Compound & Space group & Case & Theory & Remark & Result \\
\hline
AsNb$_4$P$_3$ & C2 & (010) in-plane biaxial strain of +2% & PBEsol & - & energy relative to the unstrained cell 14.34 meV/atom; mean in-plane stress, positive in tension 7.268 GPa \\
Se (selenium) & Pm$\bar{3}$m & (001) in-plane biaxial strain of +1.2% & PBE+SOC & doubtful & energy relative to the unstrained cell 3.635 meV/atom \\